{"compound": "bare RuAl(110)", "system": "C atom (bonded to 2 H and C, and to Ru of the surface) of intact adsorbed GaEt3, coverage 1.00 per nm²", "method": "r2SCAN+rVV10", "remark": "partly dissociated, with a bond stretched by over 18%; at best metastable, as a reacted form is lower", "shortest bond length C-H [Å]": 1.10, "longest bond length C-H [Å]": 1.12, "bond length C-C [Å]": 1.52, "bond length C-Ru (to the surface) [Å]": 2.28, "height above the adsorbate-free surface's top heavy atom [Å]": 2.3}
{"compound": "adsorbate-free Ir(111)", "system": "C atom (bonded to 2 H, C and S) of intact adsorbed BuSH, at a coverage of 0.98/nm²", "method": "r2SCAN+rVV10", "shortest bond length C-H [Å]": 1.09, "longest bond length C-H [Å]": 1.10, "bond length C-C [Å]": 1.51, "bond length C-S [Å]": 1.84, "height above the adsorbate-free surface's top heavy atom [Å]": 3.2}
{"compound": "amorphous SiO2 with 4.1 OH per nm²", "system": "C atom (in C6H16HfN2; bonded to 2 H, N and C; one of 2 alike) of the adsorbed product of the step O-H* + O-Hf(NEtMe)3* → (O)2Hf(NEtMe)2* + HNEtMe (earlier: Hf(NEtMe)4 binds at O-H and loses NEtMe as HNEtMe), coverage 0.69 per nm²", "method": "r2SCAN+rVV10", "remark": "one small patch, and a learned potential made the glass; the surface is metastable, as it has a lower form; the product may have lower forms", "shortest bond length C-H [Å]": 1.09, "longest bond length C-H [Å]": 1.10, "bond length C-N [Å]": 1.45, "bond length C-C [Å]": 1.53, "height above the adsorbate-free surface's top heavy atom [Å]": 3.1}
{"compound": "bare a-InGaZnO4 surface", "system": "C atom (in C6H18N3Si; bonded to 3 H and N; C-N 1.45 Å; one of 5 alike) of reacted SiH(NMe2)3 (split into C6H18N3Si (on O and Zn) and H (on Ga)), at a coverage of 0.86/nm²", "method": "r2SCAN+rVV10", "remark": "one small patch, and a learned potential made the glass; other products may be lower", "shortest bond length C-H [Å]": 1.08, "longest bond length C-H [Å]": 1.10, "height above the adsorbate-free surface's top heavy atom [Å]": 2.5}
{"compound": "a-Al2O3 with OH coverage of 7.2 nm⁻²", "system": "C atom (bonded to 3 H and Ga; one of 3 alike) of intact adsorbed GaMe3, at a coverage of 0.90/nm²", "method": "r2SCAN+rVV10", "remark": "one small patch, and a learned potential made the glass; the surface is metastable, as it has a lower form; a bond of the surface opens", "shortest bond length C-H [Å]": 1.09, "longest bond length C-H [Å]": 1.10, "bond length C-Ga [Å]": 1.99, "height above the adsorbate-free surface's top heavy atom [Å]": 1.8}
{"compound": "Mo(110), with half a layer of O in threefold hollows (2×1)", "system": "C atom (bonded to 2 H and 2 C; C-C 1.51 to 1.52 Å) of intact adsorbed BuSH, coverage 0.89 per nm²", "method": "r2SCAN+rVV10", "remark": "at best metastable, as a reacted form is lower", "shortest bond length C-H [Å]": 1.10, "longest bond length C-H [Å]": 1.11, "height above the adsorbate-free surface's top heavy atom [Å]": 2.2}
{"compound": "pristine TiN (100) facet", "system": "C atom (in C9H24HfN3; bonded to 2 H, N and C; one of 3 alike) of the adsorbed product of the step Hf(NEtMe)4 → Hf(NEtMe)3* + NEtMe*, at a coverage of 0.86/nm²", "method": "r2SCAN+rVV10", "remark": "the product may have lower forms", "shortest bond length C-H [Å]": 1.10, "longest bond length C-H [Å]": 1.11, "bond length C-N [Å]": 1.46, "bond length C-C [Å]": 1.52, "height above the adsorbate-free surface's top heavy atom [Å]": 2.9}
{"compound": "OH-terminated m-HfO2(-111) (terminal OH: 2.3 nm⁻², bridging OH: 2.3 nm⁻²)", "system": "C atom (in C2H6HfO2; bonded to 3 H and O; C-O 1.43 Å) of the adsorbed product of the step O-H* + O-Hf(OMe)3* → (O)2Hf(OMe)2* + MeOH (earlier: Hf(OMe)4 monomer binds at O-H and loses OMe as MeOH), at a coverage of 0.76/nm²", "method": "r2SCAN+rVV10", "remark": "the product may have lower forms", "shortest bond length C-H [Å]": 1.09, "longest bond length C-H [Å]": 1.10, "height above the adsorbate-free surface's top heavy atom [Å]": 1.2}